Compound & Space group & Case & Theory & Remark & Result \\
\hline
post-reaction complex of the ligand exchange NbF5 + In(CH3)3 → Nb(CH3)F4 + In(CH3)2F in the gas phase & - & singlet & PBE0-D3(BJ)//ωB97X-D3(BJ) & not checked against measurements & enthalpy at 298 K relative to the separated reactants -91.6 kJ/mol \\
bare (0001) β-Si3N4 & - & O atom (bonded to C and Ti; one of 2 alike) of intact adsorbed Ti(OiPr)4, coverage 0.67 per nm² & r2SCAN on r2SCAN+rVV10 geometries & the surface is metastable, as it has a lower form & Bader charge of O (ground state) -1.14 e; Bader charge of O (with the core hole, counting its charge) -0.70 e; adsorbate's gain of Bader electrons with the core hole (which overstates the charge transfer) 0.26; range of the initial-state O 1s shifts over the like atoms (highest less lowest) 0.30 eV \\
4H-CSi & P63mc & defect pair of vanadium on the silicon site and the carbon self-interstitial, 4H polytype, charge +2, spin 1/2, on the quasi-cubic site of Si, about Cs symmetry, nucleus: Si with 4 C at 1.87 to 1.88 Å, 3.27 Å from the atom with the most spin, mean of 2 alike & DD-PBE0 on HSE06 geometries & - & net spin on the atom (in its Voronoi cell) 0.010 electrons \\
bare Ir(111) surface & - & band of the Mo-O stretch of O bonded to Mo (one mode per cell) at the reacting site after the step MoO2Cl* → MoO2* + Cl* (earlier: MoO2Cl2 dissociates at its bond to Cl), 1.0 nm² cell & r2SCAN+rVV10 & not checked against measurements; the product may have lower forms & infrared intensity (per cell, field normal to the surface) 88 km/mol \\
(-111) face of β-ZrF4 & - & ligand transfer F* + Zn(C2H5)2 → C2H5* + ZnF(C2H5), which hands C2H5 to a top Zr atom (originally bonded to 6 F), 1.80 nm² cell & rev-vdW-DF2//r2SCAN+rVV10 & r2SCAN+rVV10 missed its lab check on barriers; a lower path may exist & activation barrier (from the adsorbed state) 0.51 eV; transition-state energy (relative to the separated reactants) 0.05 eV; reverse barrier (from the adsorbed products) 0.02 eV \\
initially bare Mo(110), then modified (added H: 14.3 per nm²) & - & recoil ejection of MoH from the surface, kick along the outward normal to the group MoH as a whole with ligands that it shared with its neighbours, which has 10 Mo-Mo, 2 Mo-H and 2 H-Mo bonds to the surface and whose Mo lies 1.08 Å below the highest atom, 0.84 nm² cell at 0 K & r2SCAN & - & mean length of its Mo-Mo bonds to the surface (before the kick) 2.87 Å; mean length of its Mo-H bonds to the surface (before the kick) 2.01 Å; mean length of its H-Mo bonds to the surface (before the kick) 2.01 Å; Mo-H bond length within the group (before the kick) 1.91 Å; total Bader charge of the group (before the kick) -0.05 e; Bader charge of the kicked Mo (before the kick) 0.36 e \\
a-InGaZnO (In:Ga:Zn = 2:1:1) & - & Ga atom (bonded to 4 O; to 5 O without the defect; 2.88 Å from the defect) at interstitial H (charge +1; as a hydroxyl; nearest metals Zn at 2.5 Å, In at 2.6 Å, Zn at 2.7 Å, Ga at 2.9 Å and Zn at 2.9 Å) & r2SCAN & such values missed their lab check; a learned potential made the glass; includes a lasting rearrangement of the glass & quadrupole coupling C_Q of ⁷¹Ga -30.0 MHz; field-gradient asymmetry η 0.36 \\
InGaZnO4 & P2/m & Li on Zn's site next to interstitial F, with its cations ordered, net spin 4 μB at charge +2 and 3 μB at charge +1 & HISS & the same atoms are lower as another defect & mass-weighted displacement ΔQ between the charge states (+2/+1) 4.31 amu^½ Å; largest displacement of an atom between the charge states (+2/+1) 0.34 Å \\
hydroxylated monoclinic HfO2(-111), 2.3 terminal and 2.3 bridging OH groups per square nanometre, after 3.1 OH-to-chlorine exchanges per square nanometre & - & one impact of a neutral 25 eV Ar atom, incident along the normal, aimed at a point 0.1 Å from the highest Hf atom, on a line that passes 1.87 Å from O at the top and 0.10 Å from Hf 1.0 Å below the top, slab at 0 K, depths below the host's highest atom, negative above it & r2SCAN molecular dynamics & the total energy wasn't well conserved; one trajectory, not a mean & kinetic energy of the slab (at 519.5 fs) 3.98 eV \\
decomposition of surface-bound Al(CH3)2 to surface-bound Al(CH3) and CH3 on aluminum-terminated NiAl(100) & - & - & optB88-vdW//rev-vdW-DF2 & this method puts whole depositions too far uphill & reaction energy (each species adsorbed separately) -0.89 eV \\
cubic O3Y2 & Ia-3 & defect pair of aluminum on the yttrium site and a missing oxygen atom (AlY–VO), charge -2, C1 symmetry & HSE06 at r2SCAN's lattice & - & mean distance from Al to 2 O neighbours (for the defect's Al) 1.835 Å \\
otherwise clean AlN(10-10) & - & reaction Mg(C5H5)2(g) + NH2* → NH(MgC5H5)* + C5H6(g) (exchange with a surface group; the two bonds swap partners) at a surface Al atom, a neighbouring N bears H, 1.23 nm² cell & r2SCAN+rVV10 & crowded by its periodic images & Mg-N distance at the transition state (a bond that the reaction forms) 2.04 Å; C-H distance at the transition state (a bond that the reaction forms) 1.15 Å; Mg-C distance at the transition state (a bond that the reaction breaks, shortest of 5) 2.58 Å; Mg-C distance at the transition state (a bond that the reaction breaks, longest of 5) 3.98 Å; N-H distance at the transition state (a bond that the reaction breaks) 2.02 Å; lower bound on the transition state's imaginary frequency 82 cm-1 \\
free-standing ZrO2 slab (parent phase: antipolar orthorhombic Pbca, orientation: (100), cation layers: 6) & - & indexed on a 10.1 × 5.3 × 5.1 Å cell, with 1 × (O replaced by 2 Cl) on each face per 27 Å² cell & PBEsol on r2SCAN+rVV10 geometries & not checked against measurements; the bare film is only metastable & energy change from the bare film (per O replaced by 2 Cl, taking up HCl and giving off H2O, negative if favorable) -1.392 eV \\
cleavage of AlF3* into AlF2* + F* on a D0₂₃ ZrAl3(110) slab terminated by Al & - & - & optB88-vdW//rev-vdW-DF2 & the same calculation in rev-vdW-DF2 missed its lab check & activation barrier from the adsorbed reactant 0.55 eV; energy of the transition state relative to the gas-phase reactant -1.76 eV \\
polar orthorhombic (Pca21) ZrO2 with Zn on 6.25% of the cation sites and W on 6.25% of the cation sites & - & stress-free, one quasi-random Zr28Zn2W2O64 cell, lowest unconstrained path found for polarization reversal in 32 formula units & r2SCAN+rVV10 & not checked against measurements & switching barrier 14.2 meV per formula unit \\
gaseous Cr(CO)5(NCMe) & - & name: (acetonitrile)pentacarbonylchromium & binary-encounter-Bethe (BEB) theory on G0W0 levels//ωB97X-D3(BJ) & not checked against measurements & peak total electron-impact ionization cross section 26.8 Å²; electron energy at the peak of the ionization cross section 89 eV \\
Ni substituting for Al at the Σ9 (221)[1-10] symmetric tilt grain boundary in CsCl-type RuAl & - & substituting for Al 2.6 Å from the boundary plane, one solute atom per 0.80 nm² & r2SCAN & not checked against measurements & segregation energy from a substitutional site in bulk RuAl (negative if bound) -0.10 eV \\
rearranged form of fluorinated α-Al2O3(1-102), with terminal F and bridging F, after replacing 1.6 O per nm² by 2 F each & - & 1.22 nm² cell & r2SCAN+rVV10 & a rebuilt layer, which a real surface needn't reach; from a provisional projection & mean F-Al ICOHP (added F bonded to 1 Al) -7.69 eV; mean F-Al bond order ICOBI (added F bonded to 1 Al) 0.67 \\
Al3As4In & P-43m & niobium on the aluminum site (NbAl), an ordered alloy & HSE06 & - & emission width at 300 K (electron capture at charge +1) 0.22 eV \\
H-saturated Si(100)-2×1 (two H per dimer, one on each Si) & - & band of the C-H stretch of CH bonded to two C and Si (one mode per cell) at the reacting site after the step Si-H* + CoCp2 → Si-C5H5* + CoH(C5H5), 1.2 nm² cell & rev-vdW-DF2 & the product may have lower forms & mean length of the stretching bonds 1.105 Å \\
pristine Ta(110) & - & surface Ta atom (bonded to 10 Ta, and to N of the adsorbate; 0.3 Å above the adsorbate-free surface's top heavy atom; one of 2 alike) beside reacted SiH(NMe2)3 (split into C6H18N3Si (on Ta) and H (on Ta)), coverage 0.81 per nm² & r2SCAN on r2SCAN+rVV10 geometries & other products may be lower & Bader charge of Ta (ground state) 0.32 e; Bader charge of Ta (with the core hole, counting its charge) -0.40 e \\
conversion of adsorbed HCHO to adsorbed HCO plus adsorbed hydrogen on Ru(0001) covered beforehand by 0.6 p-cymene per nm² & - & 1.59 nm² cell, cymene: p-cymene & harmonic transition-state theory on RPBE//rev-vdW-DF2 & - & log10 of the forward rate constant in s⁻¹ (200 °C) 13.0; log10 of the forward rate constant in s⁻¹ (300 °C) 13.1; log10 of the forward rate constant in s⁻¹ (400 °C) 13.1 \\
Si3H8(ads) → SiH3SiH2SiH2(ads) + H(ads) on Si-terminated CoSi2(111), PF3-precovered at 1.8 nm⁻² & - & 1.12 nm² cell & r2SCAN+rVV10//rev-vdW-DF2 & the same calculation in rev-vdW-DF2 missed its lab check on clean surfaces' barriers; the clean surface's value is doubtful; it binds differently on the clean surface & energy of the transition state less that on the clean surface, both relative to the gas 0.10 eV \\
1T-HfS2 & P-3m1 & boron on the sulfur site (BS), in the growth that favours it most, with chemical potentials relative to the elements of -0.16 eV for B and -1.23 eV for S & r2SCAN+rVV10 with HSE06 band edges & not checked against measurements & formation energy with Fermi level at valence band top (charge +3) 1.17 eV; formation energy with Fermi level at valence band top (charge +2) 2.33 eV; formation energy with Fermi level at valence band top (charge +1) 3.33 eV; formation energy with Fermi level at valence band top (charge -1) 6.45 eV; formation energy with Fermi level at valence band top (charge -2) 7.96 eV; formation energy with Fermi level at valence band top (charge -3) 9.70 eV \\
(-111) face of β-ZrF4 & - & reaction Zr* + 4 F* + 4 HNMe2(g) → Zr vacancy + Zr(NMe2)4(g) + 4 HF(g) at a top Zr atom (originally bonded to 6 F), 1.80 nm² cell & r2SCAN+rVV10 & this method missed its lab check on which materials etch & overall reaction energy per atom removed 7.66 eV \\
double Cl substitution at adjacent upper and lower S sites of an isolated 2H-WS2 monolayer & - & - & HSE06 & - & most stable charge with Fermi level in mid gap 1 e; highest stable charge 2 e; lowest stable charge -1 e \\
CHf & Fm-3m & cadmium diffusing by the vacancy mechanism, on Hf's site, paired with a vacancy of Hf, rich limits set by the pure elements or spontaneous vacancies, ignoring other compounds & RPBE on r2SCAN geometries & the same calculation in r2SCAN missed its lab check; a lower resting form isn't counted; a lower path may be missing; diffusion in real samples may be far faster & activation energy of diffusion with equilibrium vacancies (Hf-rich) 9.02 eV; activation energy of diffusion with equilibrium vacancies (C-rich) 7.90 eV \\
Hf-O bond cleavage in the Hf(OH)3-OAl(OH)2(H2O) cluster model of doped or mixed HfO2 by HCl in aqueous solution & - & 3 further explicit waters, etchant at 1 mol/L, its parts already together, an alternative to the lowest path found, a path on which the metal first binds the new group & LC-ωPBE-D3(BJ)/SMD//B3LYP-D4 & this method missed its lab check; the metal has fewer neighbors than in many solids, so may react far more easily than its film; the metal may hold too few waters; ωB97M-V's barriers on metals are below measured ones; forms with a further bridge, which can be much lower, were left out & Gibbs energy barrier at 25 °C (largest rise from the reactants or any minimum reached first) 60.7 kJ/mol \\
(V_N + 2H) defect near the interface of Si3N4 on the polar surfaces of GaN & - & 1.5 Å into the amorphous Si3N4 from interface 1, the Ga face, (0001), of GaN against Si3N4 & HSE06 & one site in one model; the defect moves or rebonds away from this site; not checked against measurements & passivation reaction energy (negative if exothermic) exchanging atoms with H2 molecules (Fermi level at mid-gap of GaN) -1.17 eV \\
a-InGaZnO (In:Ga:Zn = 1:1:2) & - & O atom (bonded to 2 Ga and 2 Zn; 3.74 Å from the defect) at interstitial H (charge -1; as a hydroxyl; nearest metals Ga at 2.3 Å, Zn at 2.4 Å, In at 3.0 Å, Ga at 3.1 Å and In at 3.1 Å) & LAK on r2SCAN geometries & such values missed their lab check; a learned potential made the glass; it may ionize in a larger cell; metals trap two of the electrons, and in HSE06 such forms are almost never as stable as charge +1 & quadrupole coupling C_Q of ¹⁷O 2.94 MHz \\
amorphous indium gallium oxide with an atomic In:Ga ratio of 1:5 & - & nearest metal to an H on metal at interstitial H (charge -1) & HSE06 on r2SCAN geometries & such values missed their lab check; a learned potential made the glass; some sites include a lasting rearrangement of the glass; most sites probably have a lower form & size of the quadrupole coupling C_Q of ⁷¹Ga (mean over the 4 sites where it's bonded to 5 O and 1 H) 16.9 MHz \\
zinc-blende GaP & - & defect pair of sulfur on the phosphorus site and sulfur on the phosphorus site (SP–SP), charge +1, spin 1/2, about C2v symmetry, nucleus: P with 4 Ga at 2.35 to 2.36 Å, 9.7 Å from the atom with the most spin, mean of 4 alike & r2SCAN on HSE06 geometries & this charge is never the stable one & net spin on the atom (in its Voronoi cell) 0.002 electrons \\